DFT results

DFT-LDA run on Fe3Ni in R-3m, (0001) surface, 4.0 Å film finished: DOS within ~0.2 eV of E_F = 1.079 states/eV per atom, spin polarization ratio near the Fermi energy = -67.67 %, highest spin magnetic moment among all atomic sites = 3.021 μB
GGA-PBEsol run on (1 0 1)-oriented LaTa2Fe3 surface in P4/mmm, thickness t = 11.6 Å finished: DOS within ~0.2 eV of E_F = 1.016 states/eV per atom
HSE06 hybrid DFT run on Ta4NbIr5 in P4/mmm, (101) surface, 11.3 Å film finished: DOS within ~0.2 eV of E_F = 0.529 states/eV per atom
GAM run on Sc2TeSe in R-3m finished: DOS within ~0.2 eV of E_F = 0.588 states/eV per atom, average v_F = 3.147 10⁵ m/s